compound; case; method; remark; ¹¹⁵In NQCC (C_Q) [MHz]
amorphous In-Ga-Zn oxide (In:Ga:Zn = 3:1:1); In atom (bonded to 6 O at 2.10 to 2.33 Å), defect-free, quenched sample 8; HSE06 on r²SCAN geometries; "such values missed their lab check, which had only other elements; a learned potential made the glass; the sign means little, as η is near 1"; -243
a-InZnO (In:Zn = 5:1); In atom (bonded to 5 O at 2.05 to 2.22 Å), defect-free, melt-quenched sample 7; HSE06 on r²SCAN geometries; "such values missed their lab check, which had only other elements; a learned potential made the glass"; -225